DFT results

At the DFT (r2SCAN) level, a Ga atom (bonded to 4 O; 3.50 Å from the defect) at interstitial H (charge -1; as H on metal; nearest metals Zn at 1.6 Å, Zn at 1.8 Å, Ga at 2.6 Å, Zn at 2.7 Å and In at 3.2 Å) in InGaZnO$_{4}$ in the amorphous phase (remark: such values missed their lab check; a learned potential made the glass; usually not the lowest form at this charge; the sign means little, as η is near 1) shows a C_Q (e²qQ/h) of ⁷¹Ga of -17.2 MHz and an asymmetry parameter η of the electric field gradient tensor of 0.93.
According to HSE06 on r2SCAN geometries, a Ga atom (bonded to 5 O; 2.73 Å from the defect) at interstitial H (charge +1; as a hydroxyl; nearest metals Zn at 2.5 Å, Ga at 2.5 Å, In at 2.6 Å, Ga at 2.7 Å and In at 2.8 Å) in a-In–Ga–Zn–O with cation ratio In:Ga:Zn = 2:1:1 (remark: such values missed their lab check; a learned potential made the glass) has a C_Q (e²qQ/h) of ⁷¹Ga of 18.9 MHz.